Calculated properties

With G₀W₀@r2SCAN + r2SCAN relaxation energies, we obtain for O on N's site in Si2CN4 (space group Aea2) (on the 8b site with 1 C neighbours at a mean 1.21 Å) (remark: the host's gap may be too narrow; not converged with the cell's size; not checked against measurements) a (1+/0) CTL above the VBM of 3.75 eV and a (0/1-) CTL above the VBM of 3.88 eV.